Simulation summary

hybrid DFT (HSE06) predicts that a neutral Si vacancy (6-fold site) in MgScPt4Si2 (space group Amm2) (24-atom supercell, elemental reference states) (remark: doubtful: it includes the strain energy of another functional's geometry) has a formation energy of 2.64 eV. SCAN+rVV10 gives a neutral H vacancy (1-fold site) in KH3Cu2P2O8F2 (space group C2/m) (36-atom supercell, elemental reference states) (remark: doubtful: it includes the strain energy of another functional's geometry) a formation energy of 2.12 eV. hybrid DFT (HSE06) gives a neutral O vacancy (site 7 of 9) in K3TaNb2O9 (space group Pm) (30-atom supercell, elemental reference states) (remark: doubtful: it includes the strain energy of another functional's geometry) a formation energy of 5.65 eV. DFT (r2SCAN) gives a neutral Se vacancy (next to 1 Pt and 2 Te) in a sheet of PtTeSe4 (36-atom cell, from the pure elements) a formation energy of 0.38 eV. PET-OMat-S (machine-learned potential) predicts that a neutral Ir vacancy in TiMo5Ir2 (space group P-4m2) (32-atom supercell, elemental reference states) has a formation energy of 3.55 eV. r²SCAN+SOC gives a neutral Pd-on-La antisite defect (6-fold site) in LaPd4B (space group P6/mmm) (36-atom supercell, elemental reference states) (remark: doubtful: it includes the strain energy of another functional's geometry) a formation energy of 4.14 eV. vdW-DF2 gives a neutral Al vacancy (next to 8 Cu and 4 Ti) in TiCu4ZnAl2 (space group P4/mmm) (32-atom supercell, elemental reference states) (remark: doubtful: it includes the strain energy of another functional's geometry) a formation energy of 1.61 eV. DFT (r2SCAN) predicts that a neutral Y vacancy (site 2 of 3) in Y5Rh2Sn (space group Fmmm) (32-atom supercell, elemental reference states) has a formation energy of 2.19 eV. MACE-MPA-0 (machine-learned potential) predicts that a neutral Zn-on-Ti antisite defect in HfTiZnGa (space group I-4m2) (32-atom supercell, elemental reference states) has a formation energy of 0.56 eV. hybrid DFT (HSE06) predicts that a neutral Br interstitial in CsYCdBr6 (space group P312) (27-atom cell, from the pure elements) (remark: doubtful: it includes the strain energy of another functional's geometry) has a formation energy of 0.79 eV. DFT (r2SCAN) gives a neutral C interstitial in Ba2Au3Si (space group Pmm2) (24-atom supercell, elemental reference states) a formation energy of 0.43 eV. r²SCAN+D3(BJ)-ATM gives a neutral Sc vacancy (site 2 of 3) in YSc5N6 (space group P4/mmm) (48-atom cell, from the pure elements) a formation energy of 10.26 eV. DFT (r2SCAN) gives a neutral Sc vacancy in Sc2Au2Zn3 (space group C2/m) (28-atom supercell, elemental reference states) a formation energy of 2.87 eV. r²SCAN+SOC gives a neutral N interstitial in RhPtNiAl3 (space group P4mm) (24-atom cell, from the pure elements) a formation energy of 1.08 eV. DFT (PBEsol) predicts that a neutral Pd interstitial in Pd2AgSn (space group P4/mmm) (32-atom cell, from the pure elements) has a formation energy of 2.86 eV. DFT (r2SCAN) gives a neutral Nb-on-Al antisite defect (next to 6 Al and 6 Ti) in TiNbAlN (space group P-6m2) (32-atom supercell, elemental reference states) a formation energy of 0.92 eV. DFT (r2SCAN) gives a neutral Ba vacancy in Ba2SrAu6 (space group P-31m) (27-atom cell, from the pure elements) a formation energy of 3.60 eV. rVV10 predicts that a neutral N interstitial in Ti3VTe8 (space group R-3m) (24-atom supercell, elemental reference states) has a formation energy of 0.16 eV. PET-OMat-S (machine-learned potential) predicts that a neutral As vacancy in Y5Ni2As (space group Fmmm) (32-atom supercell, elemental reference states) has a formation energy of 3.55 eV. DFT (PBEsol) gives a neutral Sn-on-La antisite defect in LaSnSe (space group P4/nmm) (24-atom supercell, elemental reference states) a formation energy of 3.93 eV. SCAN predicts that a neutral Pt vacancy (site 4 of 4) in Sc2HfPt9 (space group P4/mmm) (24-atom supercell, elemental reference states) (remark: doubtful: it includes the strain energy of another functional's geometry) has a formation energy of 2.18 eV. PET-OMat-S (machine-learned potential) predicts that a neutral P vacancy (next to 1 Ga and 3 In) in In3GaP3As (space group Amm2) (32-atom supercell, elemental reference states) has a formation energy of 2.20 eV. DFT (PBEsol) gives a neutral Mg vacancy (next to 2 S and 2 Se) in Mg3Pb3S4Se2 (space group C2) (36-atom supercell, elemental reference states) a formation energy of 3.55 eV. hybrid DFT (HSE06) gives a neutral Ag interstitial in Ba3Pd2Ag7 (space group C2/m) (36-atom supercell, elemental reference states) (remark: doubtful: it includes the strain energy of another functional's geometry) a formation energy of 2.08 eV. DFT (PBEsol) gives a neutral H interstitial in IrPt7 (space group Fm-3m) (Ir-rich limit, 32-atom supercell) a formation energy of 0.40 eV. PET-OMat-S (machine-learned potential) predicts that a neutral Ag-on-Au antisite defect in Pd5Au2Ag (space group Pbam) (32-atom supercell, elemental reference states) has a formation energy of 0.13 eV. DFT (LDA) gives a neutral Al interstitial in GaAl6P2As5 (space group Imm2) (28-atom supercell, elemental reference states) (remark: doubtful: it includes the strain energy of another functional's geometry) a formation energy of 2.66 eV. vdW-DF-cx gives a neutral Zr-on-Hf antisite defect in HfZrO (space group P3m1) (27-atom supercell, elemental reference states) (remark: doubtful: it includes the strain energy of another functional's geometry) a formation energy of -0.07 eV. DFT (r2SCAN) predicts that a neutral Cd vacancy (4-fold site) in Cd2OS (space group Cmc21) (32-atom supercell, elemental reference states) has a formation energy of 4.38 eV. hybrid DFT (HSE06) gives a neutral Ca-on-Bi antisite defect (next to 6 Bi, 4 Ca and 2 In) in Ca2InBi5 (space group I4/mmm) (32-atom supercell, elemental reference states) (remark: doubtful: it includes the strain energy of another functional's geometry) a formation energy of -0.82 eV. AM05 gives a neutral Fe-on-Co antisite in FeCo2S4 (space group I41/amd) (28-atom cell, from the pure elements) (remark: doubtful: it includes the strain energy of another functional's geometry) a formation energy of 0.17 eV. DFT (PBEsol) predicts that a neutral H vacancy (1-fold site) in BaMg2FeH8 (space group P-3m1) (36-atom supercell, elemental reference states) has a formation energy of 1.54 eV.